First-principles data

Within PBE, a (11-20) slab of NiZnInSb (P3m1) (6.4 Å film) is found to have an E<sub>surf</sub> of 0.8 J m⁻².

The (110) surface of alpha-CsCl (Pm-3m) (11.5 Å film) was studied in PBEsol, where its calculated bandgap energy equals 4.5 eV. When bulk CsCl (Pm-3m) is measured, the band gap is 8.4 eV (approximate, exciton absorption not clearly separated, optical absorption).

The (110) surface of zinc-blende CdS (F-43m) (10.5 Å film) was studied in LDA, where its calculated bandgap energy equals 1.4 eV. In the lab, bulk CdS (cubic, F-43m) shows a band gap of 2.41 eV.

A (100) slab of TiNbGe<sub>2</sub> (Cmmm) (5.4 Å film) was studied in LDA (remark: doubtful: it includes the strain energy of another functional's geometry), where its E<sub>surf</sub> equals 2.1 J m⁻².

Within PBEsol, a (001) film of Ta2NbGe4Si2 (about 13 Å thick (on the ordered crystal's own axes), with C for the outermost Ge) is found to have a WF of 3.5 eV.

The (010) surface of SnSi3CGe3 (Cm) (7.7 Å film) was studied in PBEsol, where its average nearest-neighbor distance equals 2.160 angstrom, its slab thickness between the outermost nuclei equals 6.960 angstrom and its closest atom–atom distance equals 1.790 angstrom.

Within PBE, a two-dimensional crystal of Bi<sub>2</sub>Se<sub>2</sub>Te is found to have a valence band maximum below the vacuum level of 6.0 eV.

A (11-20) slab of Ge<sub>2</sub>SiC (P3m1) (3.5 Å film) was studied in PBEsol, where its E<sub>surf</sub> equals 0.7 J m⁻².